First-principles data

When orthorhombic TiNbO4 [Cmmm, No. 65] is calculated with DFT (PBE), the density of states N(E) averaged over approximately E_F ± 0.2 eV is 0.601 states/eV per atom.
We ran r2SCAN meta-GGA on a nanosheet of lanthanum tritelluride (LaTe3) (using the ThTe3 cell parameters) and found that its density of states N(E) averaged over approximately E_F ± 0.2 eV is 1.285 states/eV per atom.
When trigonal Ge7C [P3m1, No. 156] is calculated with DFT (PBEsol), the density of states N(E) averaged over approximately E_F ± 0.2 eV is 0.078 states/eV per atom.
When tetragonal PbCr2GeO6 [P4mm, No. 99] is calculated with rev-vdW-DF2, the density of states N(E) averaged over approximately E_F ± 0.2 eV is 0.408 states/eV per atom, the spin polarisation of the electronic states near the Fermi level is 100 % and the maximum atom-resolved spin moment is 2.107 Bohr magnetons.